Computed values

Formula & Case & Method & Remark & net growth per cycle (GPC) of Si at 100 °C [atoms/nm²] & net growth per cycle (GPC) of Ti at 100 °C [atoms/nm²] & net growth per cycle (GPC) of Si at 200 °C [atoms/nm²] & net growth per cycle (GPC) of Ti at 200 °C [atoms/nm²] & net growth per cycle (GPC) of Si at 300 °C [atoms/nm²] & net growth per cycle (GPC) of Ti at 300 °C [atoms/nm²] \\
\hline
TiCl$_{4}$/SiH$_{3}$Cl thermal ALD process for TiSi$_{2}$ on Si-terminated C49 TiSi$_{2}$(021) (a < c < b setting) & doses: 10 Pa for 2 s then 100 Pa for 10 s, with 5 s purges & a mean-field microkinetic model on RPBE//rev-vdW-DF2 (worse than guessing on published processes) & this model missed its lab check; some by-products' volatility is assumed; saturation is unsure, as dense layers rebuild the surface; no growth of TiSi2; that may be false, as this functional puts deposition too far uphill & 0.00 & 0.00 & 0.00 & 0.00 & 0.00 & 0.00 \\